{"formula": "Ti(OiPr)4 adsorbed on bare Mo(110)", "case": "molecularly adsorbed at 0.65 per nm²", "xc": "r2SCAN+rVV10", "min. d(O–Mo), adsorbate O to surface Mo [Å]": 2.13, "largest change in d(Ti–O) from the free to the adsorbed molecule [Å]": 0.216, "largest change in d(C–O) from the free to the adsorbed molecule [Å]": 0.045, "largest change in d(C–H) from the free to the adsorbed molecule [Å]": 0.022}